{"formula": "Cr₂WO₆", "sg": "Pbcn", "xc": "r²SCAN+U", "calculated Eg (direct) [eV]": 1.40}
{"formula": "TiInC", "sg": "P4/nmm", "xc": "DFT (r2SCAN)", "volume [Å3/atom]": 16.0}
{"formula": "Ta₃W", "sg": "P4/mmm", "xc": "DFT (r2SCAN)", "volume [Å3/atom]": 17.4}
{"formula": "ZnMnGeO₄", "sg": "Pnma", "case": "(121) facet", "xc": "r²SCAN+U+rVV10", "remark": "perhaps lowered by a distortion", "E_surf [J/m2]": 1.20}
{"formula": "Sc₇Nb₂B₆O₆", "sg": "P3̄m1", "xc": "DFT (r2SCAN)", "formation enthalpy [eV per atom]": -2.18}
{"formula": "Mn₂FeZn", "sg": "P4/mmm", "xc": "DFT (r2SCAN)", "formation enthalpy [eV per atom]": 0.02}
{"formula": "Ti₂Ni₃Bi₃", "sg": "Imm2", "xc": "r²SCAN+rVV10", "formation enthalpy [eV per atom]": -0.25}
{"formula": "K₂Na₃SiP₃", "sg": "P2₁/c", "case": "(110) facet", "xc": "DFT (r2SCAN)", "remark": "perhaps lowered by a distortion", "E_surf [J/m2]": 0.35}
{"formula": "LuMgTiH₇", "sg": "P4mm", "xc": "r²SCAN+rVV10", "formation enthalpy [eV per atom]": -0.40}
{"formula": "CoPd₂Cu", "sg": "P6̄m2", "xc": "DFT (r2SCAN)", "net magnetization [μB/atom]": 0.62}
{"formula": "Rb₃K₃P₂", "sg": "P3m1", "xc": "DFT (r2SCAN)", "net magnetization [μB/atom]": 0.00}
{"formula": "B₄CN₄", "sg": "P3m1", "xc": "r²SCAN+rVV10", "D_calc [g/cm^3]": 3.51, "formation energy ΔEcp relative to the most competing phases [meV/atom]": 73, "crystal binding energy relative to isolated atoms [eV per atom]": 6.95}
{"formula": "Bi₂Co₂O₅", "sg": "Pc", "xc": "r²SCAN+U+rVV10", "D_calc [g/cm^3]": 8.02, "formation energy ΔEcp relative to the most competing phases [meV/atom]": 135}
{"formula": "GeS₂", "sg": "Pnma", "xc": "r²SCAN+rVV10", "D_calc [g/cm^3]": 3.28, "crystal binding energy relative to isolated atoms [eV per atom]": 3.78, "expt.": "GeS2 (phase not stated): density = 3.01 g/cm³, cohesive energy = 3.63 eV per atom (heats of formation)"}
{"formula": "Ba2YBiO6", "sg": "R-3", "xc": "r²SCAN+rVV10", "net magnetization [μB/atom]": 0.00}
{"formula": "Ni2InAlO5", "sg": "Cmcm", "xc": "r²SCAN+U", "largest site-resolved magnetic moment [μ_B]": 1.67, "saturation magnetic polarisation Js [T]": 0.00, "energy change from FM to the most stable non-FM ordering [meV per magnetic atom]": -8}